NiAs-type MoN (P63/mmc) (+2.25% uniaxial strain along [0001], other dimensions held) was studied in GGA-PBEsol, where its average nearest-neighbor distance equals 2.178 angstrom, its shortest N–neighbor distance in the first coordination shell equals 2.178 angstrom and its maximum first-shell bond length around nitrogen equals 2.178 angstrom.
Within GGA-PBEsol, Cr3 Ir1 (Pm-3n, cubic) (remark: doubtful) is found to have an electronic density of states near the Fermi level (within about 0.2 eV) of 1.523 states/eV per atom.
In1 Lu2 Mg1 (Fm-3m, cubic) was studied in GGA-PBEsol, where its c44 equals 63.67 GPa and its Voigt-Reuss-Hill Poisson ratio ν_VRH equals 0.294.
ZnMn3O7 (R-3) (+1% biaxial strain in the (0001) plane) was studied in GGA-PBEsol, where its total magnetic moment per atom equals 0.82 Bohr magnetons per atom.
CdSnO3 (C2/m) was studied in GGA-PBEsol (remark: doubtful), where its hole conductivity effective mass (directional harmonic mean) equals 1.268 mₑ.
ordered AlP0.25As0.75 (Cm, monoclinic) (at the lattice parameters of Ga4PAs3) was studied in SevenNet-l3i5 (machine-learned potential), where its lowest Γ-point phonon frequency excluding acoustic modes (imaginary reported as negative) equals 82.00 1/cm.
Within r²SCAN, ordered Hf0.25Zr0.25Ti0.5N (F222, orthorhombic) is found to have a mean atomic volume of 10.8 A^3/atom.
Cd5 Hg1 S2 Se4 (P3m1, trigonal) was studied in PBE0@PBE, where its theoretical band gap equals 1.69 eV.
Within PBE+D3(BJ), Se (P3121, trigonal) (under biaxial strain of +3% in the (0001) plane, other dimensions fixed) is found to have an average nearest-neighbor distance of 2.434 angstrom, a shortest Se–neighbor distance in the first coordination shell of 2.434 angstrom and a maximum first-shell bond length around selenium of 2.434 angstrom.
Within GGA-PBEsol, O3 Pr1 Sm1 (P2/m, monoclinic) is found to have a total magnetic moment per atom of 1.40 Bohr magnetons per atom.
Fe2 O6 Sr1 Ti1 (R32, rhombohedral) was studied in SevenNet-l3i5 (machine-learned potential), where its mean atomic volume equals 11.7 A^3/atom.
Co4 Fe3 Pt1 (Cmmm, orthorhombic) (+2.4% [001] uniaxial strain, lateral dimensions fixed) was studied in EAM (force field) (remark: doubtful: it relaxed to a cell whose proportions differ from the given one's by over 8%), where its total energy per atom referenced to zero strain equals 7.162 meV/atom and its uniaxial stress (+ tensile, − compressive) equals 8.158 GPa.
O9 Pb3 Ti2 Zr1 (Pmm2, orthorhombic) ((001) biaxial strain, ε = +1%) was studied in GGA-PBEsol (remark: doubtful), where its CBM effective mass equals 1.07 mₑ.
Within PBEsol+D3, Cd1 Mg3 O6 Zn2 (Cm, monoclinic) ((001) biaxial strain, ε = +2.4%) is found to have a total energy per atom referenced to zero strain of 5.223 meV/atom and an average in-plane stress (tensile positive) of 2.465 GPa.
Within SevenNet-0 (machine-learned potential), ordered AlP0.8As0.2 (I-4m2, tetragonal) is found to have a c44 of 41.33 GPa, a Voigt-Reuss-Hill Poisson ratio ν_VRH of 0.328, a theoretical Vickers hardness (Hv, empirical model) of 4.956 GPa, a longitudinal wave velocity of the polycrystalline aggregate of 7.016 km/s, a transverse wave speed cT in a polycrystalline solid of 3.551 km/s and a Debye temperature derived from elastic moduli of 427.6 K.
O6 Pb2 Sn1 Zr1 (P4/mmm, tetragonal) (at the lattice parameters of Pb2SnTiO6) was studied in WC, where its theoretical minimum direct band gap equals 2.421 eV.